{"formula": "molybdenum", "sg": "Im-3m", "case": "Ca substituting for Mo at the (112) coherent twin boundary", "xc": "RPBE on r²SCAN geometries", "remark": "not checked against measurements", "E_seg at the site nearest the fault plane, negative for binding [eV]": -0.123, "E_seg at the most stable site near the fault, negative for binding [eV]": -0.165}
{"formula": "gaseous SnBrI3", "case": "name: bromotriiodotin", "xc": "PBE0-D3(BJ)//ωB97X-D3(BJ)", "remark": "not checked against measurements; probably a little low, as the bonds to iodine come out too short", "electron affinity at the fixed neutral geometry [eV]": 1.84, "VDE (anion) [eV]": 3.14}
{"formula": "gaseous CuF(NH2)", "case": "name: amidofluorocopper", "xc": "ωB97M-V//ωB97X-D3(BJ)", "Cu-centred 3d character of the orbital holding the additional electron in the structurally relaxed anion [%]": 50, "N-centred 2p character of the orbital holding the additional electron in the structurally relaxed anion [%]": 35, "Cu-centred 4s character of the orbital holding the additional electron in the structurally relaxed anion [%]": 8, "rms radius of the anion orbital holding the extra electron after geometry relaxation [Å]": 1.4}
{"formula": "a-InGaZnO4 (low density, 5.24 g/cc)", "case": "Ga atom (bonded to 5 O; 3.90 Å from the defect) at an O vacancy (charge +2; the missing O was bonded to 2 In and 2 Zn; nearest metals In at 2.4 Å, Zn at 2.4 Å, Zn at 2.5 Å, In at 2.7 Å and Ga at 3.4 Å)", "xc": "r²SCAN", "remark": "not checked against measurements; a learned potential made the glass; without the cell's charged background, about 0.2 eV higher per unit of positive charge; with the core hole its sign may differ", "initial-state Ga 1s binding energy relative to the average for gallium in the defect-free film [eV]": -0.23, "change in the atom's initial-state Ga 1s binding energy on introducing the defect [eV]": 0.15}
{"formula": "protonolysis reaction WCl5 + (CH3)2NNH2 → W(CH3N(CH3)NH)Cl4 + HCl in the gas phase", "xc": "PBE0-D3(BJ)//ωB97X-D3(BJ)", "remark": "the same calculation in ωB97M-V missed its lab check on transition metals' reaction enthalpies; strong spin-orbit coupling is left out", "enthalpy of reaction at 298 K [kJ mol⁻¹]": -58.2}
{"formula": "Al", "sg": "Fm-3m", "case": "cleavage through a sheet of interstitial He in the (111) plane, 3.63 He per nm² or 1 per 4 primitive cells of the plane, neutral cell, cut between atomic planes 2.30 Å apart", "xc": "RPBE on rescaled r²SCAN geometries", "remark": "not checked against measurements; the guests by themselves already part the crystal", "E_seg per He atom (bulk → relaxed cleavage surface, negative values weaken cohesion) [eV]": -3.38, "change in relaxed work of separation ΔW_sep/W_sep,0 relative to the pure crystal [%]": -125.0, "relaxed work of separation W_sep (both surfaces combined) [J m⁻²]": -0.379}
{"formula": "gaseous Ge(OEt)4", "case": "name: tetraethoxygermane", "xc": "ωB97M-V without VV10//ωB97X-D3(BJ)", "permanent electric dipole moment [D]": 0.03}
{"formula": "an isolated pair of neutral H and Mn atoms", "case": "lowest electronic state found, spin-unrestricted", "xc": "scalar-relativistic Hartree-Fock", "remark": "unlike r2SCAN's", "net unpaired electron count at an internuclear distance of 1.2 Å": 6, "net unpaired electron count at an internuclear distance of 1.3 Å": 6}
{"formula": "Sr-doped m-Hf0.5Zr0.5O2 (P21/c), 3.12 cat% Sr, with 1.56% compensating O vacancies", "case": "lattice-matched to the polar phase's (001) plane under +2% biaxial strain, own minimum-energy orientation, cation disorder from a single Zr16Hf15SrO63 SQS", "xc": "PBEsol", "remark": "not checked against measurements", "shortest pseudocubic lattice parameter [Å]": 5.141, "second-longest pseudocubic lattice parameter [Å]": 5.147, "long-axis lattice parameter of the pseudocubic cell [Å]": 5.358}
{"formula": "gas-phase dissociative electron attachment e⁻ + Si(iPr)Cl3 → SiCl3 + iPr⁻", "xc": "r²SCAN-D4//ωB97X-D3(BJ)", "remark": "not checked against measurements", "thermochemical threshold at 0 K [eV]": 3.76}
{"formula": "the aqueous cleavage of the B-O bond of B(OH)2-OSi(OH)3 (a cluster model of borosilicate glass) by water (helped by H2SO4)", "case": "3 further explicit waters, etchant at 1 mol/L, its parts already together, associative path", "xc": "ωB97M-V/SMD//B3LYP-D4", "remark": "this method missed its lab check; the change with temperature is unreliable", "Gibbs free energy barrier at 80 °C (largest rise from the reactants or any preceding minimum) [kJ mol⁻¹]": 69.7, "per-bond log10 TST rate (rate in s⁻¹) for 1 M preassociated etchant at T = 80 °C": 2.6, "Gibbs free energy barrier at 160 °C (largest rise from the reactants or any preceding minimum) [kJ mol⁻¹]": 87.2, "per-bond log10 TST rate (rate in s⁻¹) for 1 M preassociated etchant at T = 160 °C": 2.4}
{"formula": "baddeleyite-type hafnium(IV) oxide", "case": "C_O-S_O complex, charge +2, at a 3-fold site of O, C1 symmetry, atom: the defect's C, with 1 O, 1 S and 2 Hf as neighbours", "xc": "RPBE at r²SCAN's lattice", "remark": "the structure may be metastable in r2SCAN", "ωE (stiffest axis, all other atoms clamped) [1/cm]": 758}
{"formula": "magnesium monoxide", "case": "K_Mg defect, q = -1, n_def = 1 × 10²⁰ cm⁻³, no scattering by free carriers", "xc": "HSE06 (partly with r²SCAN force constants) + T-matrix and Boltzmann transport", "remark": "the same calculation in r2SCAN missed its lab check on dopants that give free carriers", "LTC at 300 K with the defect modelled solely by its mass difference ΔM [W/mK]": 51.6}
{"formula": "gaseous V(OH)4⁺", "case": "singlet, cation of: tetrahydroxovanadium", "xc": "ωB97X-D3(BJ)", "distance between the central V atom and a coordinating O atom [Å]": 1.693, "minimum O-V-O angle [degrees]": 107, "largest oxygen–vanadium–oxygen bond angle [degrees]": 111}
{"formula": "Zr5Pd9P7", "sg": "Amm2", "case": "r2SCAN-relaxed structure, a < c < b", "xc": "r²SCAN + spin-orbit coupling", "ρλ along the a axis at constant λ [×10⁻¹⁶ Ω m²]": 52.7, "resistivity–mean free path product for transport along b, constant-λ approximation [×10⁻¹⁶ Ω m²]": 86.7, "ρ₀λ product along c (constant mean free path approximation) [×10⁻¹⁶ Ω m²]": 44.5, "ρ0λ from the directionally averaged conductivity in the constant-mean-free-path approximation [×10⁻¹⁶ Ω m²]": 56.6}
{"formula": "SiO2 on a Si(110) substrate", "case": "Si dangling bond (backed by three Si, a centre of the Pb family) near the interface, 0.7 Å into the Si from interface 2, total charge 0, reaction: Si• + HF → Si-F + H", "xc": "LC-ωPBE", "remark": "one path at one site in one model; the released atom ends up bonded, not free; an end point may not be fully relaxed; the path dips below its start; not checked against measurements", "energy change of the reaction (products minus reactants) [eV]": -0.28}
{"formula": "the reaction Ni(iPr-dad)* → Ni* + iPr-dad* on Ni(111)", "case": "iPr-dad: 1,4-diisopropyl-1,4-diazabutadiene", "xc": "r²SCAN+rVV10//rev-vdW-DF2", "remark": "this method puts whole depositions too far uphill", "reaction energy relative to isolated adsorbed species, without coadsorbate interactions [eV]": 0.24}
{"formula": "amorphous In-Ga-Zn-O (In:Ga:Zn = 3:1:2)", "case": "In atom (bonded to 5 O; to 6 O without the defect; 2.58 Å from the defect) at an O vacancy (charge +2; the missing O was bonded to 1 In and 2 Zn; nearest metals Zn at 2.2 Å, In at 2.6 Å, Zn at 2.9 Å, Zn at 3.2 Å and In at 3.2 Å)", "xc": "HSE06 on r²SCAN geometries", "remark": "such values missed their lab check, which had only other elements; a learned potential made the glass; the sign means little, as η is near 1", "¹¹⁵In NQCC (C_Q) [MHz]": 261}
{"formula": "Si at the Σ3 (111)[1-10] symmetric tilt grain boundary of bcc W", "case": "1 solute atom per 0.70 nm²", "xc": "r²SCAN", "remark": "this method missed its lab check", "solute binding energy at the most stable site relative to a substitutional site in bulk W, negative if bound [eV]": -1.65}
{"formula": "β-gallium sesquioxide", "case": "C_O-N_O complex, charge 0, spin 1/2, on the O site with 3 Ga at a mean 1.87 Å and the O site with 3 Ga at a mean 1.87 Å, about Cs symmetry, nucleus: Ga with 4 O at 1.84 to 1.87 Å, 4.75 Å from the atom with the most spin, mean of 2 alike", "xc": "DD-PBE0 on HSE06 geometries", "remark": "this charge is never the stable one", "CQ(⁶⁹Ga) [MHz]": 15.3, "Voronoi atomic spin population ρ [electrons]": 0.002}
{"formula": "the gas-phase reaction Si(CH3)3(NHSi(CH3)3) + HOSiH2OSiH2OH → Si(CH3)3(OSiH2OSiH2OH) + Si(CH3)3(NH2)", "case": "second reactant: a molecular model of a pair of neighbouring silanols; surface modeled: silica", "xc": "ωB97X-D3(BJ)", "first reactant's reacting Si–N bond length [Å]": 1.73, "Mayer bond order (MBO) of the reactive Si–N bond in the first reactant": 1.08, "Hirshfeld partial charge on Si at the reaction center of the first reactant [e]": 0.42, "separation between the H and O atoms of the second reactant's reacting bond [Å]": 0.97, "Mayer bond index for the H-O bond that reacts in the second reactant": 0.93}
{"formula": "YIr2Si2", "sg": "I4/mmm", "case": "DFT-r2SCAN optimised crystal structure", "xc": "LAK + Boltzmann transport with a constant relaxation time", "remark": "the same calculation in r2SCAN missed its lab check on Hall coefficients for a constant mean free path", "295 K ordinary Hall coeff. (low field, B along a, − for electrons, + for holes) [×10⁻¹⁰ m³/C]": 5.63, "295 K low-field ordinary Hall coefficient (B along c, electrons negative, holes positive) [×10⁻¹⁰ m³/C]": 4.12, "directionally averaged low-field Hall coefficient R0 at T = 295 K [×10⁻¹⁰ m³/C]": 5.13}
{"formula": "dissociation of adsorbed C2H2 into 2 adsorbed CH on Rh(111) at a Si precoverage of 15.9 nm⁻²", "case": "in-plane cell area 1.01 nm²", "xc": "rev-vdW-DF2", "remark": "this method missed its lab check on clean surfaces' barriers", "ETS − EIS, with the adsorbed reactant as initial state [eV]": 1.00, "reverse barrier referenced to the products adsorbed separately [eV]": 1.42, "apparent activation barrier, referenced to the gas-phase reactant [eV]": -1.05}
{"formula": "a-TiO2 slab with 4.1 surface OH per nm²", "case": "reaction O-H* + MoO2Cl2 → O-MoO2Cl* + HCl at a full inhibitor layer of acetylacetone (enol) (bound by Hacac + OH* → C5H7O2* + H2O; 2.0 per nm²), 1.46 nm² slab cell, gas phase at 10 Pa", "xc": "transition-state theory on r²SCAN+rVV10", "remark": "not checked against measurements; from a constrained structure, not a true saddle; one patch of a glass that a learned potential made; the products lie above the transition state; with estimated vibrations", "log10(ν / s⁻¹) of the reaction out of the adsorbed state at 400 °C": 13.2}